DFT results

formula  space group  case  method  volume [Å³ per atom]
C6H10Se6  C2  at 6 GPa  r²SCAN+D3(BJ)  11.3